BaPtH₆ (#166); r²SCAN; formation energy: -0.55 eV per atom
Tl₂HgO₂ (#64); rev-vdW-DF2; formation energy: -0.52 eV per atom